| formula | space group | system | functional | remark | result |
|---|---|---|---|---|---|
| Ti4PtNi3Si4 | Pm | neutral Si vacancy (site 1 of 4), 24-atom cell | LDA | - | density of states within about 0.4 eV of the Fermi level 0.708 states/eV per atom |
| AlLiF4 | - | film, in (110) orientation,, about 9 Å thick, with H for the outermost F | HSE06@PBE | - | calculated band gap 7.13 eV |
| In3P2As | I4/mmm, tetragonal | - | PBEsol | without LO-TO splitting | highest zone-center phonon 244 cm-1 |
| MoWSi4 | P2, monoclinic | - | PBE | - | lattice constant a 4.611 Å; lattice constant b 6.629 Å; lattice constant c 7.994 Å |
| NbLaGe3 | P63/mmc, hexagonal | - | PBEsol | - | density 7.390 g/cm³; mean distance to the nearest neighbour 2.692 Å; lattice constant a 6.356 Å; lattice constant c 5.777 Å; mean distance from Nb to its 6 nearest neighbours 2.633 Å |
| LiH | Fm-3m | (001) surface, 16.1 Å film | PBEsol+D3(BJ) | - | electron affinity 1.66 eV |
| diamond (C) | - | (111) facet, 12.3 Å film, hydrogen-capped | HSE06@PBE | - | electron affinity 0.72 eV |
| arsenopyrite-type FeSbS | - | (010) facet, 5.8 Å film | LDA | doubtful | ionization potential 4.85 eV |
| Al5PAs4 | I-4 | neutral Al vacancy (next to 4 As), 30-atom cell | r2SCAN | doubtful: the moment doesn't fit the electron count, so bands are partly filled on this k-mesh | net spin moment of the cell 2.864 μB; largest spin moment on one atom 0.257 μB |
| Pt3RbCsS4 | Fmm2, orthorhombic | (110) facet, 5.5 Å film | PBE | doubtful: it includes the strain energy of another functional's geometry | surface energy 0.70 J/m2 |
| SnSi2Ge3 | I-4m2, tetragonal | (100) facet, 4.0 Å film, hydrogen-capped | PBEsol | - | ionization potential 4.67 eV |
| Pt2LaSi2 | P4/nmm, tetragonal | (110) facet, 8.5 Å film | r2SCAN+SOC | - | work function 4.00 eV |